Computed values

Crystal & Case & Functional & Remark & Result \\
\hline
amorphous Si3N4 with 4.3 NH2 and 4.3 NH per nm² & reaction Mo(CO)6 → Mo(CO)5* + CO at a full inhibitor layer of 2,2,6,6-tetramethyl-3,5-heptanedione (enol) (bound by Hthd + NH2* → C11H19O2* + NH3; 1.7 per nm²), less one molecule per cell,, 1.16 nm² cell, gas at 10 Pa & transition-state theory on HSE06-D3(BJ)//r2SCAN+rVV10 & not checked against measurements; its edge-sharing tetrahedra may be unusually reactive; one patch of a glass that a learned potential made; the reference layer relaxed to a lower form; the slab has a lower form; with estimated vibrations & Arrhenius activation energy for reaction from the adsorbed state (250 °C) 1.22 eV; log10 of the surface reaction rate constant relative to the adsorbed state, k in s⁻¹, T = 250 °C 0.4; log10 of the reverse rate constant in s⁻¹ at 250 °C 8.1; log10 of the reactive sticking probability at 250 °C -9.9 \\
clean Ru(0001) surface & reaction Ru(tmm)(CO)3 → C7H5O3Ru* + H* (by C-H scission; Ru(tmm)(CO)3 = tricarbonyl(trimethylenemethane)ruthenium) at a full inhibitor layer of acetylacetone (enol) (bound by Hacac → C5H7O2* + ½ H2; 2.5 per nm²), less one molecule per cell,, at a gas pressure of 10 Pa, in a 1.57 nm² simulation cell & transition-state theory on rev-vdW-DF2//r2SCAN+rVV10 & not checked against measurements; from a constrained structure, not a true saddle; the rate leaves out the wait in a deeper state, so may be far too fast; the top may be a constrained point on the way into the layer; with estimated vibrations & Arrhenius activation energy for reaction from the adsorbed state (250 °C) 0.23 eV; log10 of the surface reaction rate constant relative to the adsorbed state, k in s⁻¹, T = 250 °C 10.6; log10 of the reverse rate constant in s⁻¹ at 250 °C -7.2; log10 of the reactive sticking probability at 250 °C -1.9 \\
amorphous Al$_{2}$O$_{3}$ surface bearing 7.2 OH groups per nm² & reaction O-H* + MoCl5 → O-MoCl4* + HCl at a full inhibitor layer of HCOOH (bound by HCOOH + OH* → CHO2* + H2O; 4.5 per nm²), at a gas pressure of 10 Pa, in a 1.11 nm² simulation cell & transition-state theory on optB88-vdW//r2SCAN+rVV10 & not checked against measurements; an unconfirmed saddle; one patch of a glass that a learned potential made; other bonds change too; the slab has a lower form; with estimated vibrations & Arrhenius activation energy for reaction from the adsorbed state (400 °C) 2.24 eV; log10 of the surface reaction rate constant relative to the adsorbed state, k in s⁻¹, T = 400 °C -3.6; log10 of the reverse rate constant in s⁻¹ at 400 °C 6.8; log10 of the reactive sticking probability at 400 °C -11.4 \\
Si(100)-(2×1) with H-Si-Si-H surface dimers (one H per dimer atom) & reaction Si-H* + SiCl4 → Si-Cl* + SiHCl3, at a gas pressure of 10 Pa, in a 1.18 nm² simulation cell & transition-state theory on ωB97M-V//r2SCAN+rVV10 & r2SCAN+rVV10 missed its lab check on sticking probabilities & Arrhenius activation energy for reaction from the adsorbed state (250 °C) 1.76 eV; log10 of the surface reaction rate constant relative to the adsorbed state, k in s⁻¹, T = 250 °C -5.0; log10 of the reverse rate constant in s⁻¹ at 250 °C -5.7; log10 of the reactive sticking probability at 250 °C -17.8 \\
bare TiN(100) & reaction RuCp2 → C10H9Ru* + H* (by C-H scission, with the H going to the surface's N; RuCp2 = bis(cyclopentadienyl)ruthenium) at a full inhibitor layer of ethanol (bound by EtOH → C2H5O* + ½ H2; 6.7 per nm²), less one molecule per cell,, 1.78 nm² cell, gas at 10 Pa & transition-state theory on rev-vdW-DF2//r2SCAN+rVV10 & not checked against measurements; a lower path may exist; its electronic state is in doubt; with estimated vibrations & Arrhenius activation energy for reaction from the adsorbed state (250 °C) 2.38 eV; log10 of the surface reaction rate constant relative to the adsorbed state, k in s⁻¹, T = 250 °C -10.2; log10 of the forward turnover frequency in s⁻¹ at 250 °C, neglecting the reverse reaction -17.5 \\
clean W(110) surface & reaction Hf(NMe2)4 → C8H23HfN4* + H* (by C-H scission; Hf(NMe2)4 = tetrakis(dimethylamido)hafnium) at a full inhibitor layer of ethanol (bound by EtOH → C2H5O* + ½ H2; 6.7 per nm²), at a gas pressure of 10 Pa, in a 1.48 nm² simulation cell & transition-state theory on r2SCAN+rVV10 & not checked against measurements; an unconfirmed saddle; the inhibitors move aside, over an unknown barrier; with estimated vibrations & Arrhenius activation energy for reaction from the adsorbed state (250 °C) 1.97 eV; log10 of the forward prefactor in s⁻¹ at 250 °C, with the adsorbed state as the initial state 8.5; log10 of the surface reaction rate constant relative to the adsorbed state, k in s⁻¹, T = 250 °C -10.5; log10 of the reactive sticking probability at 250 °C -23.6 \\
amorphous SiO$_{2}$ with a methylated surface, used as a model of SiOCH, having 2.8 Si-CH$_{3}$ and 1.4 OH per square nanometer & reaction C5H9O2* + H2 → tBuCOOH + H* at a full inhibitor layer of pivalic acid (bound by tBuCOOH + OH* → C5H9O2* + H2O; 0.7 per nm²), at a gas pressure of 10 Pa, in a 1.45 nm² simulation cell & transition-state theory on optB88-vdW//r2SCAN+rVV10 & r2SCAN+rVV10 missed its lab check on layers' densities and losses; one patch of a glass that a learned potential made; the slab may have a lower form & Arrhenius activation energy for reaction from the adsorbed state (250 °C) 1.84 eV; log10 of the surface reaction rate constant relative to the adsorbed state, k in s⁻¹, T = 250 °C -8.6; log10 of the reverse rate constant in s⁻¹ at 250 °C 3.9; log10 of the rate coefficient for desorption of the gaseous product in s⁻¹ at 250 °C 12.8; log10 of the reactive sticking probability at 250 °C -20.0 \\
amorphous HfO$_{2}$ surface bearing 6.7 OH groups per nm² & reaction O-H* + PH2(tBu) → O-PH(tBu)* + H2 (PH2(tBu) = (tert-butyl)phosphine), at a gas pressure of 10 Pa, in a 1.19 nm² simulation cell & transition-state theory on rev-vdW-DF2//r2SCAN+rVV10 & this method missed its lab check on sticking probabilities; one patch of a glass that a learned potential made; other bonds change too; with estimated vibrations & Arrhenius activation energy for reaction from the adsorbed state (250 °C) 2.07 eV; log10 of the surface reaction rate constant relative to the adsorbed state, k in s⁻¹, T = 250 °C -8.3; log10 of the reverse rate constant in s⁻¹ at 250 °C 7.8; log10 of the reactive sticking probability at 250 °C -18.0 \\
clean Cu(111) surface & reaction IiPr → C9H15N2* + H* (by C-H scission; IiPr = 1,3-diisopropylimidazol-2-ylidene), at a gas pressure of 10 Pa, in a 1.48 nm² simulation cell & transition-state theory on rev-vdW-DF2//r2SCAN+rVV10 & this method missed its lab check on sticking probabilities & Arrhenius activation energy for reaction from the adsorbed state (250 °C) 1.29 eV; log10 of the surface reaction rate constant relative to the adsorbed state, k in s⁻¹, T = 250 °C 0.1; log10 of the reverse rate constant in s⁻¹ at 250 °C 6.6; log10 of the reactive sticking probability at 250 °C -0.2 \\
hydroxylated monoclinic ZrO2(-111), with 4.5 bridging OH per nm² & reaction [C4H10O3P]H* + MoO2Cl2 → [C4H10O3P]MoO2Cl* + HCl at a full inhibitor layer of butylphosphonic acid (bound by BuPO3H2 + OH* → PC4H10O3* + H2O; 4.5 per nm²), 1.33 nm² cell, gas at 10 Pa & transition-state theory on rev-vdW-DF2//r2SCAN+rVV10 & not checked against measurements; an unconfirmed saddle; the reference layer relaxed to a lower form; with estimated vibrations & Arrhenius activation energy for reaction from the adsorbed state (400 °C) 0.84 eV; log10 of the surface reaction rate constant relative to the adsorbed state, k in s⁻¹, T = 400 °C 6.2; log10 of the reactive sticking probability at 400 °C -8.0 \\
clean Co(0001) surface & reaction Ru(EtCp)2 → C14H17Ru* + H* (by C-H scission; Ru(EtCp)2 = bis(ethylcyclopentadienyl)ruthenium) at a full inhibitor layer of acetic acid (bound by AcOH → C2H3O2* + ½ H2; 6.8 per nm²), less one molecule per cell,, at a gas pressure of 10 Pa, in a 1.47 nm² simulation cell & transition-state theory on r2SCAN+rVV10 & not checked against measurements; with estimated vibrations & Arrhenius activation energy for reaction from the adsorbed state (250 °C) 1.13 eV; log10 of the forward prefactor in s⁻¹ at 250 °C, with the adsorbed state as the initial state 13.1; log10 of the surface reaction rate constant relative to the adsorbed state, k in s⁻¹, T = 250 °C 2.2; log10 of the reverse rate constant in s⁻¹ at 250 °C 5.8; log10 of the reactive sticking probability at 250 °C -13.5 \\
clean Pt(111) surface & reaction Mo(PhEt)2 → Mo(PhEt)* + PhEt* (Mo(PhEt)2 = bis(ethylbenzene)molybdenum), at a gas pressure of 10 Pa, in a 1.07 nm² simulation cell & transition-state theory on r2SCAN+rVV10 & this method missed its lab check on sticking probabilities; crowded by its periodic images; from a constrained structure, not a true saddle; its electronic state is in doubt; the adsorbed molecule has a nearly broken bond; with estimated vibrations & Arrhenius activation energy for reaction from the adsorbed state (250 °C) 0.98 eV; log10 of the forward prefactor in s⁻¹ at 250 °C, with the adsorbed state as the initial state 15.4; log10 of the surface reaction rate constant relative to the adsorbed state, k in s⁻¹, T = 250 °C 6.0 \\
amorphous TiO$_{2}$ surface bearing 4.1 OH groups per nm² & reaction O-H* + TiCl4 → O-TiCl3* + HCl at a full inhibitor layer of bis(dimethylamino)dimethylsilane (bound by SiMe2(NMe2)2 + H* → SiC4H12N* + C2H7N; 2.0 per nm²), less one molecule per cell,, at a gas pressure of 10 Pa, in a 1.46 nm² simulation cell & transition-state theory on HSE06-D3(BJ)//r2SCAN+rVV10 & not checked against measurements; one patch of a glass that a learned potential made; with estimated vibrations & Arrhenius activation energy for reaction from the adsorbed state (250 °C) 0.54 eV; log10 of the surface reaction rate constant relative to the adsorbed state, k in s⁻¹, T = 250 °C 7.8; log10 of the reverse rate constant in s⁻¹ at 250 °C 7.6; −k$_{B}$ d ln k$_{des}$/d(1/T) of the gaseous product at 250 °C 0.43 eV; log10 of the rate coefficient for desorption of the gaseous product in s⁻¹ at 250 °C 11.0; log10 of the reactive sticking probability at 250 °C 0.0 \\
amorphous Ta2O5 with 4.7 OH per nm² & reaction O-H* + SiMe2(NMe2)2 → O-SiMe2(NMe2)* + HNMe2 (SiMe2(NMe2)2 = bis(dimethylamino)dimethylsilane), 1.27 nm² cell, gas at 10 Pa & transition-state theory on ωB97M-V//r2SCAN+rVV10 & r2SCAN+rVV10 missed its lab check on sticking probabilities; a lower path may exist; one patch of a glass that a learned potential made; the saddle may be that of another motion; the slab has a lower form; with estimated vibrations & Arrhenius activation energy for reaction from the adsorbed state (250 °C) 0.53 eV; log10 of the surface reaction rate constant relative to the adsorbed state, k in s⁻¹, T = 250 °C 9.4; log10 of the reverse rate constant in s⁻¹ at 250 °C 2.5; log10 of the reactive sticking probability at 250 °C 0.0 \\
bare Ge(100), with buckled dimers (p(2×2)) & reaction SiH4 → SiH3* + H*, 1.28 nm² cell, gas at 10 Pa & transition-state theory on rev-vdW-DF2//r2SCAN+rVV10 & this method missed its lab check on sticking probabilities; a lower path may exist & Arrhenius activation energy for reaction from the adsorbed state (250 °C) 0.62 eV; log10 of the surface reaction rate constant relative to the adsorbed state, k in s⁻¹, T = 250 °C 6.2; log10 of the reverse rate constant in s⁻¹ at 250 °C -2.1; log10 of the forward turnover frequency in s⁻¹ at 250 °C, neglecting the reverse reaction -1.7 \\
bare Mo(110) & reaction Hf(NMe2)4 → C8H23HfN4* + H* (by C-H scission; Hf(NMe2)4 = tetrakis(dimethylamido)hafnium) at a full inhibitor layer of (dimethylamino)trimethylsilane (bound by SiMe3(NMe2) → SiC5H14N* + ½ H2; 2.0 per nm²), less one molecule per cell,, 1.54 nm² cell, gas at 10 Pa & transition-state theory on r2SCAN+rVV10 & not checked against measurements; with estimated vibrations & Arrhenius activation energy for reaction from the adsorbed state (250 °C) 0.31 eV; log10 of the forward prefactor in s⁻¹ at 250 °C, with the adsorbed state as the initial state 13.1; log10 of the surface reaction rate constant relative to the adsorbed state, k in s⁻¹, T = 250 °C 10.1; log10 of the reverse rate constant in s⁻¹ at 250 °C 5.9; log10 of the reactive sticking probability at 250 °C 0.0 \\